First-principles data

HISS run on ZnCoP2O7 (P1) finished: highest spin magnetic moment among all atomic sites = 2.688 μB
LDA run on FeNbP (F-43m), constrained to the NbFeAs lattice finished: highest spin magnetic moment among all atomic sites = 0.000 μB